DFT results

Crystal  Space group  Case  Method  Remark  Result  experiment
Nb₃RuN₄  P3m1, #156  -  PW91+SOC  -  electronic density of states near the Fermi level (within about 0.2 eV) 0.433 states/eV per atom  -
EuMnO2  R-3m  -1% biaxial strain in the (0001) plane  GGA-PBE  not the ground state  theoretical bandgap energy 0.0 eV  -
ordered Zr₀.₂₅Ti₀.₇₅N  Cmmm, #65  (001) biaxial strain, ε = -1.6%  PET-MAD-S 1.6 (machine-learned potential)  -  volume per atom 10 Å^3/atom  -
ordered Sn₀.₅Ge₀.₁₂₅Si₀.₃₇₅  Pm, #6  -  r²SCAN  -  electronic density of states near the Fermi level (within about 0.2 eV) 0.057 states/eV per atom  -
MoRu₂Ir₂Al₄  P3m1, #156  -  rSCAN  -  electronic density of states near the Fermi level (within about 0.2 eV) 0.710 states/eV per atom  -
SnGeSi₁₀  Cm, #8  (001) biaxial strain, ε = +2.4%  GGA-PBEsol  -  theoretical minimum direct band gap 0.261 eV  -
zinc-blende BaS  -  -  GW (G₀W₀@PBE)  -  theoretical minimum direct band gap 4.797 eV  BaS (NaCl type, Fm-3m): smallest direct gap 3.94 eV (single crystal, 2 K, direct gap at X point)
Zr₃InN₄  Pm3̄m, #221  -  GGA-PBE  -  compression modulus 210 GPa  -
InGa2Sb3  P3m1  -  PBE0  doubtful: the step to a band edge, which was taken from another method's bands, may not hold here  theoretical minimum direct band gap 0.646 eV  -
ordered Ga₀.₆₂₅Al₀.₃₇₅Se  P3m1, #156  -  MACE-MPA-0+D3(BJ) (machine-learned potential)  -  enthalpy of formation -0.6 eV per atom  -
ordered NbS₁.₂₅Se₀.₇₅  P3m1, #156  (0001) biaxial strain, ε = +1%  PBE+D3(BJ)  -  strain energy E_s 2.458 meV/atom; direction-averaged in-plane stress σ_ip (positive for tension) 2.129 GPa  -
Hf3S4Se2  -  sheet, -0.5% uniaxial strain in its plane, at right angles to a shortest lattice vector  GGA-PBE  -  theoretical minimum direct band gap 1.099 eV  -
alpha-cristobalite SiO2  P41212  +2% uniaxial strain along [110]  r²SCAN  -  theoretical bandgap energy 6.2 eV  unstrained SiO2 (phase not stated): band gap 9.0 eV (indirect)
SrBaRhO4  I4mm  -2.4% biaxial strain in the (001) plane  GGA-PBE  doubtful  total magnetic moment per atom 0.1 μB per atom  -
La₂MnSb₄  P4̄m2, #115  shear strain of +1.8% between the [100] and [001] directions  PET-OMat-S (machine-learned potential)  -  strain energy E_s 0.922 meV/atom; τ 0.545 GPa  -
CdBe₂Ge₂  P4/nmm, #129  -  SCAN  doubtful: it includes the strain energy of another functional's geometry  enthalpy of formation 0.3 eV per atom  -
Li₂TaAsO₆  R3, #146  (0001) biaxial strain, ε = +2.4%  GGA-PBE  -  lattice parameter along the a axis 5.179 Å; c 13.10 Å; theoretical density 5.986 g/cm3; average nearest-neighbour interatomic distance 1.918 Å; smallest first-neighbour distance of tantalum 1.965 Å; maximum distance from Ta to its first-shell neighbors 2.038 Å  -
CdTeMoO6  P-421m  +1.2% biaxial strain in the (001) plane  PBE+D3(BJ)  without LO-TO splitting  highest Γ-point phonon frequency 930 1/cm  -
Cu2ZnSnO4  P-3m1  -  MACE-MPA-0 (machine-learned potential)  -  enthalpy of formation -1.0 eV per atom  -
ordered InP₀.₅As₀.₅  Pm, #6  Pm ordered phase, 56% dissimilar pairs  GGA-PBEsol  -  energy per atom referenced to the Pm-ordered phase with 44% unlike pairs -1.892 meV/atom  -
CsRbPtCl₆  F4̄3m, #216  external pressure of 2 GPa  GGA-PBEsol  -  conduction-band effective mass 0.61 mₑ  -
H₁₂CuSnN₂O₆  P1̄, #2  -  PBEsol+D3  -  total magnetic moment per atom 0.0 μB per atom  -
Bi₂Sb₂As₃Br₃  Cm, #8  -  PBE+D3(BJ)  -  volume per atom 28 Å^3/atom  -
SnAl₄  I4/mmm, #139  -  GGA-PBE  -  enthalpy of formation 0.1 eV per atom  -
CuRu₂P₂I₂  F4̄3m, #216  -  MACE-MPA-0 (machine-learned potential)  -  volume per atom 22 Å^3/atom  -
Ga4N3As  Pmm2  -  GGA-PBE  -  maximum distance from N to its first-shell neighbors 2.055 Å  -
AlIn2Ga3As6  P31m  +1.5% shear strain between [11-20] and [0001]  CHGNet 0.3.0+D3(BJ) (machine-learned potential)  -  strain energy E_s 0.024 meV/atom; τ 0.070 GPa  -
ferroelectric LiNbO3  R3c  +1.5% biaxial strain in the (0001) plane, other dimensions held  GGA-PBE  doubtful  conduction-band effective mass 1.14 mₑ  -
YIn3N4  Pmmm  -  PET-MAD-S 1.6 (machine-learned potential)  -  enthalpy of formation -0.5 eV per atom  -
HfSnS2Se2  Pm  -  PBE+D3(BJ)  -  mean Hf-site bond distance (CN = 6) 2.621 Å  -
RuNiBr₆  -  two-dimensional structure  GGA-PBE  -  total magnetic moment per atom 0.0 μB per atom  -
Co₂NiSi₆  Immm, #71  external pressure of 15 GPa  GGA-PBE  -  lattice parameter along the a axis 3.707 Å; lattice parameter b 5.245 Å; c 11.11 Å; theoretical density 5.304 g/cm3; average nearest-neighbour interatomic distance 2.262 Å; smallest first-neighbour distance of nickel 2.279 Å  -